{"compound": "diffusion of Co along the Σ11 (113)[1-10] symmetric tilt GB in fcc Cu", "method": "RPBE", "remark": "the same calculation in r2SCAN missed its lab check", "ΔE_sub of Co relative to the most stable Co state there [eV]": 0.00, "energy of the Co_Cu–V_Cu pair relative to the most stable Co state there [eV]": 0.86, "ΔE of the Co interstitial or interstitialcy vs. the most stable Co configuration there [eV]": 1.75}
{"compound": "bare w-ZnO(10-10)", "system": "ordered monolayer of the phosphonic acid C12H24F3O3P (R-PO(OH)2 → RPO3H* + H*, R = 12,12,12-trifluorododecyl, H* on a surface anion), 3.98 molecules/nm², 2 per cell", "method": "optB88-vdW on rev-vdW-DF2 geometries", "remark": "this kind of calculation missed its lab check; such changes were mostly too negative; protons moved, so the layer isn't quite the equation's product", "ΔΦ (vacuum level shift, no band bending) [eV]": 0.73}